{"formula": "corundum (Al₂O₃)", "case": "Os(Al), charge +1, spin 1, about C1 symmetry, nucleus: Al with 6 O at 1.83 to 2.00 Å, 2.87 Å from the atom with the most spin", "xc": "DD-PBE0 on HSE06 geometries", "remark": "not fully relaxed", "²⁷Al C_Q [MHz]": -2.73, "atomic spin population (Voronoi partitioning) [electrons]": 0.003}
{"formula": "wurtzite AlN", "sg": "P63mc", "case": "Mg on Al's site next to a vacancy of Al, charge -1, spin 3/2, about Cs symmetry, nucleus: Al with 4 N at 1.83 to 1.90 Å, 1.83 Å from the atom with the most spin, mean of 2 alike", "xc": "r2SCAN on HSE06 geometries", "²⁷Al C_Q [MHz]": -4.38, "atomic spin population (Voronoi partitioning) [electrons]": 0.002}